HSE06 on r²SCAN geometries gives a Ga atom (bonded to 4 O; 3.92 Å from the defect) at an O vacancy (charge +2; the missing O was bonded to 2 In and 1 Zn; nearest metals In at 2.2 Å, Ga at 2.4 Å, Zn at 2.7 Å, Ga at 3.0 Å and In at 3.0 Å) in amorphous InGaZnO4 (a-InGaZnO4) (remark: such values missed their lab check; a learned potential made the glass; the sign means little, as η is near 1) a ⁷¹Ga C_Q of -9.2 MHz.